Calculated properties

## single quintuple layer of Ga2SeTe2 in the α-In2Se3 type with Se-Ga-Te-Ga-Te atomic sheets from the bottom, relaxed from a polar start, fourfold metal below and sixfold above
DFT-LDA results
remark: not checked against measurements; rough, as the gap is nearly or fully closed; another form is lower than the polar one
out-of-plane distance Δz between the two surface atomic planes: 6.79 Å
z of the middle anion minus the mean metal z: 0.409 Å
out-of-plane polarization P_2D (positive upward): -4.41 pC/m
electrostatic potential difference (top vacuum minus bottom vacuum): -0.498 V